Simulation summary

SCAN predicts that IrRuSe4 in P21/c (remark: doubtful) has an electronic density of states near the Fermi level (within about 0.4 eV) of 0.469 states/eV per atom.
DFT (LDA) predicts that a neutral lithium interstitial (Li$_{\mathrm{i}}$) in GeSi$_{4}$ in No. 8 (Si-rich case, periodic cell with 30 atoms) (remark: doubtful: it includes the strain energy of another functional's geometry) has an energy of formation of 0.2 eV.
DFT-PBE predicts that a gallium dopant on a tin site (Ga$_{\mathrm{Sn}}$) in PtAuSn$_{2}$ in No. 164 (1 of 18 replaced) has an electronic density of states near the Fermi level (within about 0.4 eV) of 0.419 states/eV per atom.
DFT-PBEsol predicts that a (100)-oriented surface of niobium diarsenide (NbAs$_{2}$) in No. 12 (8.1 Å thick layer) has a mean nearest-neighbor separation of 2.615 Å, a slab thickness between the outermost nuclei of 6.354 Å and a minimum atomic pair distance r$_{min}$ of 2.567 Å.
DFT-PBE predicts that WMo$_{2}$Si$_{6}$ in No. 21 (remark: doubtful: it includes the strain energy of another functional's geometry) has a formation energy of -0.4 eV per atom.
vdW-DF-cx gives a two-dimensional crystal of AgSiF₆ in P-1 (1-layer-thick film) a cleavage energy E$_{cl}$ of 0.6 J/m².
DFT-PBEsol predicts that spinel cadmium chromium selenide has a Hill-averaged shear modulus G$_{H}$ of 25.77 GPa, an isotropic Young's modulus in the Voigt–Reuss–Hill (VRH) scheme of 69.45 GPa, an elastic constant C$_{11}$ of 98.95 GPa, an elastic constant C$_{12}$ of 64.32 GPa, an elastic constant C$_{44}$ of 33.64 GPa and a largest atomic spin magnetic moment of 2.796 μB.
DFT-PBEsol gives TiMo$_{3}$CN$_{3}$ in No. 156 an electronic density of states near the Fermi level (within about 0.4 eV) of 0.453 states/eV per atom.
PBEsol+D3 gives a two-dimensional crystal of MgZnCl$_{4}$ in No. 12 (2 monolayers) (remark: doubtful) a direction-averaged hole mass m$_{h}$ (harmonic mean) of 1.052 m0.
HSE06@PBE gives a two-dimensional crystal of Bi$_{2}$InSbTe$_{6}$ a calculated widest DOS gap near the Fermi level E$_{F}$ of 0.949 eV and a calculated HOMO-LUMO gap of 0.949 eV.
DFT-PBE gives Al3In2GaN6 in P1 a formation energy of -0.7 eV per atom.
SevenNet-l3i5 (machine-learned potential) predicts that a two-dimensional crystal of Mo$_{2}$Se$_{2}$TeS has a ΔE$_{mix}$ vs. isostructural 2D MoSeTe and 2D MoSeS of -14.87 meV/atom.